First-principles data

Formula; Space group; Method; Remark; Result
SSnSr3; Pm-3m; PET-MAD-S 1.6 (machine-learned potential); -; volume 36.3 A^3/atom
Yb3PbC; Pm-3m; WC; -; density of states within about 0.2 eV of the Fermi energy 4.181 states/eV per atom
TaTcIrAl; P4/nmm; MS1; -; energy relative to the F-43m ordering 29.73 meV atom⁻¹
Ge2Ni3Ti; P6_3/mmc; SCAN; doubtful: it includes the strain energy of another functional's geometry; ΔH_f -0.50 eV per atom